{"formula": "Cd9(OH)2I2Cl4F10", "sg": "#164", "xc": "HSE06+D3", "energy of formation [eV/atom]": -1.69}